| formula | space group | theory | net magnetic moment μ [μ_B/atom] |
|---|---|---|---|
| Rb2PtBr4 | P4/mmm, tetragonal | r2SCAN+rVV10 | 0.00 |